Q: What does PBEsol + Boltzmann transport with a constant mean free path give for KAu5 [P6/mmm] (r2SCAN structure) (remark: the same calculation in r2SCAN missed its lab check)?
A: The apparent carrier density from the size of the mean Hall coefficient at 295 K is 2.28 ×10²² cm⁻³ and the Hall mobility at 295 K per nm of mean free path is 1.56 cm²/(V s).

Q: What does r2SCAN + spin-orbit coupling + Boltzmann transport with a constant mean free path give for Zr$_2$NiAs$_2$ [P6$_3$/mmc, No. 194] (r²SCAN geometry) (remark: the same calculation in r2SCAN missed its lab check)?
A: The apparent carrier density from the size of the mean Hall coefficient at 295 K is 0.226 ×10²² cm⁻³ and the Hall mobility at 295 K per nm of mean free path is 5.90 cm²/(V s).

Task: estimate the PBEsol + Boltzmann transport with a constant mean free path result for HfVSi [P4/nmm, No. 129] (r²SCAN geometry) (remark: the same calculation in r2SCAN missed its lab check; so anisotropic that a polycrystal's value can lie far from the mean).
Answer: apparent carrier density from the size of the mean Hall coefficient at 295 K 3.93 ×10²² cm⁻³ and Hall mobility at 295 K per nm of mean free path 0.970 cm²/(V s)

Task: estimate the HSE06 + Boltzmann transport with a constant mean free path result for BaPtSi [P2$_1$3, No. 198] (r²SCAN geometry) (remark: the same calculation in r2SCAN missed its lab check).
Answer: apparent carrier density from the size of the mean Hall coefficient at 295 K 0.441 ×10²² cm⁻³ and Hall mobility at 295 K per nm of mean free path 3.21 cm²/(V s)

Task: estimate the r2SCAN + Boltzmann transport with a constant mean free path result for HfI$_3$ [P6$_3$/mcm, No. 193] (r²SCAN geometry) (remark: this method missed its lab check; without dispersion, so weakly bound layers or chains may lie too far apart; so anisotropic that a polycrystal's value can lie far from the mean).
Answer: apparent carrier density from the size of the mean Hall coefficient at 295 K 0.0635 ×10²² cm⁻³

Task: estimate the r2SCAN + Boltzmann transport with a constant mean free path result for bcc Hg (r²SCAN geometry) (remark: this method missed its lab check; the lattice has imaginary phonons at 295 K in one or more functionals).
Answer: apparent carrier density from the size of the mean Hall coefficient at 295 K 0.793 ×10²² cm⁻³ and Hall mobility at 295 K per nm of mean free path 3.33 cm²/(V s)

Task: estimate the r2SCAN + Boltzmann transport with a constant mean free path result for antiperovskite La$_3$PbC (r²SCAN geometry) (remark: this method missed its lab check).
Answer: apparent carrier density from the size of the mean Hall coefficient at 295 K 0.749 ×10²² cm⁻³ and Hall mobility at 295 K per nm of mean free path 3.34 cm²/(V s)

Q: What does PBEsol + Boltzmann transport with a constant mean free path give for InTaS2 [P-6m2] (r2SCAN structure) (remark: the same calculation in r2SCAN missed its lab check; so anisotropic that a polycrystal's value can lie far from the mean)?
A: The apparent carrier density from the size of the mean Hall coefficient at 295 K is 1.46 ×10²² cm⁻³ and the Hall mobility at 295 K per nm of mean free path is 1.91 cm²/(V s).

Task: estimate the r2SCAN + Boltzmann transport with a constant mean free path result for Y3PbC [Pm-3m] (r2SCAN structure) (remark: this method missed its lab check).
Answer: apparent carrier density from the size of the mean Hall coefficient at 295 K 0.800 ×10²² cm⁻³ and Hall mobility at 295 K per nm of mean free path 3.57 cm²/(V s)

Q: What does PBEsol + Boltzmann transport with a constant mean free path give for anti-CdI2-type Ta$_2$C (r²SCAN geometry) (remark: the same calculation in r2SCAN missed its lab check)?
A: The apparent carrier density from the size of the mean Hall coefficient at 295 K is 0.415 ×10²² cm⁻³ and the Hall mobility at 295 K per nm of mean free path is 6.50 cm²/(V s).

Q: What does PBEsol + Boltzmann transport with a constant mean free path give for L12 Pt3In [Pm-3m] (r2SCAN structure) (remark: the same calculation in r2SCAN missed its lab check)?
A: The apparent carrier density from the size of the mean Hall coefficient at 295 K is 2.68 ×10²² cm⁻³ and the Hall mobility at 295 K per nm of mean free path is 2.41 cm²/(V s).

Q: What does LAK + Boltzmann transport with a constant mean free path give for L12 LuPd$_3$ (r²SCAN geometry) (remark: the same calculation in r2SCAN missed its lab check)?
A: The apparent carrier density from the size of the mean Hall coefficient at 295 K is 3.71 ×10²² cm⁻³ and the Hall mobility at 295 K per nm of mean free path is 1.08 cm²/(V s).

Task: estimate the PBEsol + Boltzmann transport with a constant mean free path result for Lu3Cu4Ge4 [Immm] (r2SCAN structure, axes a < b < c) (remark: the same calculation in r2SCAN missed its lab check; so anisotropic that a polycrystal's value can lie far from the mean).
Answer: apparent carrier density from the size of the mean Hall coefficient at 295 K 0.954 ×10²² cm⁻³ and Hall mobility at 295 K per nm of mean free path 2.31 cm²/(V s)

Task: estimate the LAK + Boltzmann transport with a constant mean free path result for MgNi2Sn [Fm-3m] (r2SCAN structure) (remark: the same calculation in r2SCAN missed its lab check).
Answer: apparent carrier density from the size of the mean Hall coefficient at 295 K 9.33 ×10²² cm⁻³ and Hall mobility at 295 K per nm of mean free path 0.811 cm²/(V s)

Task: estimate the r2SCAN + Boltzmann transport with a constant mean free path result for La$_2$Ir$_3$Ge$_5$ [Ibam, No. 72] (r2SCAN-optimized geometry with lattice parameters c < a < b) (remark: this method missed its lab check; the bands' parts of the mean Hall coefficient nearly cancel, so unequal scattering could change even its sign).
Answer: apparent carrier density from the size of the mean Hall coefficient at 295 K 1.73 ×10²² cm⁻³ and Hall mobility at 295 K per nm of mean free path 1.09 cm²/(V s)

Q: What does LAK + Boltzmann transport with a constant mean free path give for CaPtGe [Pnma] (r2SCAN structure, axes b < a < c) (remark: the same calculation in r2SCAN missed its lab check)?
A: The apparent carrier density from the size of the mean Hall coefficient at 295 K is 11.7 ×10²² cm⁻³ and the Hall mobility at 295 K per nm of mean free path is 0.304 cm²/(V s).

Q: What does HSE06 + Boltzmann transport with a constant mean free path give for Hf$_2$Al$_3$ [Fdd2, No. 43] (r2SCAN-optimized geometry with lattice parameters c < a < b) (remark: the same calculation in r2SCAN missed its lab check)?
A: The apparent carrier density from the size of the mean Hall coefficient at 295 K is 1.42 ×10²² cm⁻³ and the Hall mobility at 295 K per nm of mean free path is 2.32 cm²/(V s).

Q: What does r2SCAN + Boltzmann transport with a constant mean free path give for LaRhSi$_3$ [I4mm, No. 107] (r²SCAN geometry) (remark: this method missed its lab check; the bands' parts of the mean Hall coefficient nearly cancel, so unequal scattering could change even its sign)?
A: The apparent carrier density from the size of the mean Hall coefficient at 295 K is 5.99 ×10²² cm⁻³ and the Hall mobility at 295 K per nm of mean free path is 0.608 cm²/(V s).

Q: What does HSE06 + Boltzmann transport with a constant mean free path give for Ba$_4$Bi$_3$ [I-43d, No. 220] (r²SCAN geometry) (remark: the same calculation in r2SCAN missed its lab check; without dispersion, so weakly bound layers or chains may lie too far apart)?
A: The apparent carrier density from the size of the mean Hall coefficient at 295 K is 0.380 ×10²² cm⁻³ and the Hall mobility at 295 K per nm of mean free path is 3.71 cm²/(V s).

Q: What does r2SCAN + spin-orbit coupling + Boltzmann transport with a constant mean free path give for LuNiGa2 [Cmcm] (r2SCAN structure, axes a < c < b) (remark: the same calculation in r2SCAN missed its lab check)?
A: The apparent carrier density from the size of the mean Hall coefficient at 295 K is 1.70 ×10²² cm⁻³ and the Hall mobility at 295 K per nm of mean free path is 2.22 cm²/(V s).

Task: estimate the r2SCAN + spin-orbit coupling + Boltzmann transport with a constant mean free path result for La$_5$Cu$_4$P$_4$O$_4$Cl$_2$ [I4/mmm, No. 139] (r²SCAN geometry) (remark: the same calculation in r2SCAN missed its lab check; may not be converged; so anisotropic that a polycrystal's value can lie far from the mean; numerically unsure, as it hardly conducts in one direction).
Answer: apparent carrier density from the size of the mean Hall coefficient at 295 K 0.233 ×10²² cm⁻³

Task: estimate the HSE06 + Boltzmann transport with a constant mean free path result for PbTaS$_2$ [P6$_3$/mmc, No. 194] (r²SCAN geometry) (remark: the same calculation in r2SCAN missed its lab check; may not be converged; so anisotropic that a polycrystal's value can lie far from the mean).
Answer: apparent carrier density from the size of the mean Hall coefficient at 295 K 0.683 ×10²² cm⁻³ and Hall mobility at 295 K per nm of mean free path 4.33 cm²/(V s)

Task: estimate the PBEsol + Boltzmann transport with a constant mean free path result for Sc$_5$Pd$_4$Si$_6$ [Immm, No. 71] (r2SCAN-relaxed structure, a < b < c) (remark: the same calculation in r2SCAN missed its lab check; so anisotropic that a polycrystal's value can lie far from the mean).
Answer: apparent carrier density from the size of the mean Hall coefficient at 295 K 1.72 ×10²² cm⁻³ and Hall mobility at 295 K per nm of mean free path 1.01 cm²/(V s)

Q: What does r2SCAN + spin-orbit coupling + Boltzmann transport with a constant mean free path give for SrAu$_2$In$_2$ [Pnma, No. 62] (after r2SCAN structural relaxation, unit cell with b < a < c) (remark: the same calculation in r2SCAN missed its lab check)?
A: The apparent carrier density from the size of the mean Hall coefficient at 295 K is 16.8 ×10²² cm⁻³ and the Hall mobility at 295 K per nm of mean free path is 0.163 cm²/(V s).